Calculated properties

HSE06 on r2SCAN geometries gives an O atom (bonded to 1 In and 2 Ga; 2.27 Å from the defect) at an O vacancy holding one H (charge -1; as H on metal; the missing O was bonded to 3 In and 1 Ga; nearest metals Ga at 2.0 Å, Ga at 2.2 Å, In at 2.3 Å, In at 2.3 Å and In at 2.9 Å) in a-InGaZnO4 (remark: such values missed their lab check; a learned potential made the glass; metals trap two of the electrons, and in HSE06 such forms are almost never as stable as charge +1; includes a lasting rearrangement of the glass; the sign means little, as η is near 1) a ¹⁷O NMR quadrupolar coupling parameter C_Q of 4.36 MHz.